{"formula": "AuAlO2", "sg": "I4mm", "case": "at 8 GPa", "xc": "LDA", "volume [Å³/atom]": 13}
{"formula": "IrNi2Cu2", "sg": "I4/mmm", "xc": "PET-OMat-S (machine-learned potential)", "shear modulus (Hill average) [GPa]": 69.85, "Young's modulus (Hill average) [GPa]": 187.0, "elastic constant C11 [GPa]": 293.3, "elastic constant C12 [GPa]": 147.9, "elastic constant C13 [GPa]": 166.1, "elastic constant C33 [GPa]": 210.2}
{"formula": "Sr₃CoIrO₆", "sg": "#167", "case": "(0001) plane strained biaxially by +4.5%", "xc": "PBEsol", "remark": "doubtful", "energy relative to the unstrained cell [meV/atom]": 36.89}
{"formula": "Al₃BP₂As₂", "sg": "#25", "xc": "LDA", "bulk modulus [GPa]": 92}
{"formula": "ilmenite NaSbO3", "sg": "R-3", "xc": "HSE06@PBE", "theoretical band gap [eV]": 4.3, "lab value": "band gap = 3.6 eV (ilmenite)"}
{"formula": "Ti₂Ni₂GaP", "sg": "#160", "xc": "PBE", "bulk modulus [GPa]": 147}
{"formula": "Al₂NP", "sg": "#156", "xc": "PET-OMAD-S (machine-learned potential)", "volume [Å³/atom]": 15}
{"formula": "AlBN₂", "sg": "#115", "case": "(100) plane strained biaxially by +2%", "xc": "HSE06@PBE", "theoretical band gap [eV]": 4.3}
{"formula": "CoAg", "sg": "Cmmm", "xc": "PET-OMat-S (machine-learned potential)", "volume [Å³/atom]": 15}
{"formula": "TlGaPAs", "sg": "P3m1", "xc": "r2SCAN", "remark": "doubtful", "density of states within about 0.2 eV of the Fermi level [states/eV per atom]": 0.019}
{"formula": "PtP₂", "sg": "#205", "case": "at the lattice parameters of PtAs₂", "xc": "MACE-MPA-0 (machine-learned potential)", "longitudinal speed of sound in a polycrystal [km/s]": 4.838, "transverse speed of sound in a polycrystal [km/s]": 3.282, "elastic Debye temperature [K]": 403.8}
{"formula": "WMo2ReS8", "sg": "Pmm2", "case": "-1.2% uniaxial strain along [010]", "xc": "r2SCAN", "density of states within about 0.4 eV of the Fermi level [states/eV per atom]": 0.228}
{"formula": "NbMoSe₄", "case": "nanosheet", "xc": "PBEsol", "mean distance to the nearest neighbour [Å]": 2.538, "height between the outermost atoms [Å]": 3.358, "lattice constant a [Å]": 3.352, "lattice constant b [Å]": 5.804, "mean distance from the Nb site to its 6 nearest neighbours [Å]": 2.567}
{"formula": "Al4P3As", "sg": "Amm2", "xc": "PBEsol", "theoretical smallest direct gap [eV]": 1.307}
{"formula": "ordered W₀.₅Mo₀.₅S₂", "case": "nanosheet", "xc": "LDA", "ionization potential [eV]": 6.1}
{"formula": "SnGe4Si", "sg": "P3m1", "case": "-0.75% biaxial strain in the (11-20) plane", "xc": "MACE-MPA-0 (machine-learned potential)", "energy relative to the unstrained cell [meV/atom]": 1.063, "mean in-plane stress, positive in tension [GPa]": -0.931}